Computed values

At the HSE06-D3//r2SCAN+rVV10 level, AlMe2Cl adsorbed on fluorinated α-Al2O3(0001), with 15.3 bridging F per nm² (coverage 0.73 per nm², intact) (remark: not checked against measurements; counts from the monomer, though the vapour can be largely dimers) shows an E_ads (negative for stable adsorption) of -0.52 eV.
At the ωB97M-V//r2SCAN+rVV10 level, W(NtBu)2(NMe2)2 adsorbed on amorphous HfO2 with 6.7 OH per nm² (coverage 0.42 per nm², intact) (remark: not checked against measurements; one small patch, and a learned potential made the glass; at best metastable, as a reacted form is lower in r2SCAN+rVV10) shows an E_ads (negative for stable adsorption) of -1.77 eV.
At the RPBE level, H2O2 on Ir(111) precovered with 0.25 ML O in fcc sites, (2×2) cell (coverage 0.98 per nm², intact) (remark: not checked against measurements; at best metastable, as a reacted form is lower in r2SCAN+rVV10) shows an E_ads (negative for stable adsorption) of -0.21 eV.
At the optB88-vdW//rev-vdW-DF2 level, Al(N(CH3)2)(CH3)2 adsorbed on Mo(111) (remark: the same calculation in rev-vdW-DF2 missed its lab check) shows an adsorption energy (negative values indicate binding) of -3.44 eV and a formation energy (reference phases: Al(s), CH4(g), NH3(g), H2(g)) of -0.83 eV.
According to CCSD(T)-corrected RPA+rSE//r2SCAN+rVV10, the HF/amorphous SiO2 adsorption system, dried surface with strained, exposed silicon and 1.4 free OH per nm² (coverage 0.69 per nm², intact) (remark: not checked against measurements; one small patch, and a learned potential made the glass; the surface is metastable, as it has a lower form) has an E_ads (negative for stable adsorption) of -0.60 eV.
According to ωB97M-V//r2SCAN+rVV10, BCl3 adsorbed on the hydroxylated bixbyite Y2O3 (111) surface (3.1 bridging OH nm⁻²) (coverage 0.52 per nm², intact) (remark: not checked against measurements) has an E_ads (negative for stable adsorption) of -3.60 eV.
At the ωB97M-V//r2SCAN+rVV10 level, pyridine adsorbed on fluorinated bixbyite In2O3(111), with 3.4 bridging F per nm² (coverage 0.56 per nm², intact) (remark: not checked against measurements) shows an E_ads (negative for stable adsorption) of -1.53 eV.
According to r2SCAN+rVV10, SiMe4 adsorbed on bare Si(100), with buckled dimers (p(2×2)) (coverage 0.85 per nm², intact) (remark: this method missed its lab check) has an E_ads (negative for stable adsorption) of -0.48 eV.
At the HSE06-D3//r2SCAN+rVV10 level, adsorbed SiH4 on clean InAs(110) (coverage 0.64 per nm², intact) (remark: the same calculation in r2SCAN+rVV10 missed its lab check) shows an E_ads (negative for stable adsorption) of -0.44 eV.
According to rev-vdW-DF2, CO on unpassivated, bare Ti(0001) (coverage 0.84 per nm², intact) (remark: the same calculation in r2SCAN+rVV10 missed its lab check; the program warned about an electronic state) has an E_ads (negative for stable adsorption) of -3.54 eV.
At the rev-vdW-DF2//r2SCAN+rVV10 level, AlEt3 adsorbed on amorphous Si3N4 with 4.3 NH2 and 4.3 NH per nm² (coverage 0.86 per nm², intact) (remark: not checked against measurements; one small patch, and a learned potential made the glass; counts from the monomer, though the vapour can be largely dimers; the surface is metastable, as it has a lower form) shows an E_ads (negative for stable adsorption) of -1.61 eV.
At the HSE06-D3//r2SCAN+rVV10 level, AlCl3 adsorbed on bare monoclinic ZrO2(001) (coverage 0.93 per nm², intact) (remark: not checked against measurements; counts from the monomer, though the vapour can be largely dimers; the surface is metastable, as it has a lower form; at best metastable, as a reacted form is lower in r2SCAN+rVV10) shows an E_ads (negative for stable adsorption) of -3.91 eV.
At the r2SCAN+rVV10 level, Ta(NMe2)5 adsorbed on chlorinated rutile TiO2(110), with 2.6 terminal Cl and 2.6 bridging Cl per nm² (coverage 0.87 per nm², intact) (remark: not checked against measurements; the gap nearly closes, so it's sensitive to the cell and method; depends on the slab's thickness) shows an E_ads (negative for stable adsorption) of -1.41 eV.
At the r2SCAN+rVV10 level, acetone adsorbed on TiN(111), with a full layer of NH in the places of the next N (coverage 1.08 per nm², intact) (remark: not checked against measurements; an idealized termination) shows an E_ads (negative for stable adsorption) of -0.43 eV.
At the RPBE-D3//r2SCAN+rVV10 level, RuCp2 adsorbed on bare Ge(100), with buckled dimers (p(2×2)) (coverage 0.78 per nm², intact) (remark: the same calculation in r2SCAN+rVV10 missed its lab check; partly dissociated, with a bond stretched by over 18%) shows an E_ads (negative for stable adsorption) of -0.79 eV.
According to r2SCAN+rVV10, SiH2I2 on unpassivated amorphous InGaZnO4 (coverage 0.86 per nm², intact) (remark: not checked against measurements; one small patch, and a learned potential made the glass; at best metastable, as a reacted form is lower in r2SCAN+rVV10) has an E_ads (negative for stable adsorption) of -1.75 eV.
At the RPBE//rev-vdW-DF2 level, Si2H6 adsorbed on Ru(0001) with an O precoverage of 5.9 nm⁻² (1.02 nm² cell) (remark: the same calculation in rev-vdW-DF2 missed its lab check on clean surfaces; an adsorbate has partly split; it may split as it lands) shows an adsorption energy (negative values indicate binding) of -2.53 eV.
According to rev-vdW-DF2//r2SCAN+rVV10, N2O adsorbed on NH2/NH3-terminated AlN(0001), 3 NH2 and 1 NH3 per 4 top Al atoms (coverage 1.00 per nm², intact) (remark: not checked against measurements; the slab has an unscreened polarization field) has an E_ads (negative for stable adsorption) of -0.18 eV.
At the r2SCAN+rVV10 level, ZrCp(NMe2)3 adsorbed on a free monolayer of MoS2 (coverage 0.72 per nm², intact) (remark: not checked against measurements) shows an E_ads (negative for stable adsorption) of -0.76 eV.
At the RPBE//rev-vdW-DF2 level, HCl* on Al-terminated θ-CuAl2(001) (remark: the same calculation in rev-vdW-DF2 missed its lab check; some starts fell apart, so it may be short-lived) shows an adsorption energy (negative values indicate binding) of -0.06 eV.
According to r2SCAN+rVV10//rev-vdW-DF2, TaI3 adsorbate on Al3Ta(110), Al-terminated (remark: the same calculation in rev-vdW-DF2 missed its lab check) has an adsorption energy (negative values indicate binding) of -4.48 eV and a formation energy E_f with respect to solid tantalum and gaseous HI and H2 of -4.41 eV.
According to RPBE//rev-vdW-DF2, adsorbed HCHO on Si-terminated tetragonal WSi2(112) (remark: the same calculation in rev-vdW-DF2 missed its lab check) has an adsorption energy (negative values indicate binding) of -1.27 eV and a ΔEf (vs. CH4(g), H2O(g), H2(g)) of 1.10 eV.
At the vdW-DF2 level, dimethylamine adsorbed on an adsorbate-free Ni(111) surface (coverage 1.20 per nm², intact) (remark: the same calculation in r2SCAN+rVV10 missed its lab check) shows an E_ads (negative for stable adsorption) of -0.90 eV.
According to optB88-vdW//rev-vdW-DF2, CH3N(CH3)CCH adsorbed on Al/Ni-terminated NiAl(110) (remark: the same calculation in rev-vdW-DF2 missed its lab check) has an adsorption energy (negative values indicate binding) of -2.41 eV and a ΔEf (vs. CH4(g), NH3(g), H2(g)) of 4.27 eV.
According to rev-vdW-DF2, AlH(CH3)Cl adsorbed on Al-terminated γ-TiAl(110) (remark: this method missed its lab check) has an adsorption energy (negative values indicate binding) of -1.78 eV and a formation energy (reference phases: Al(s), CH4(g), HCl(g), H2(g)) of -1.81 eV.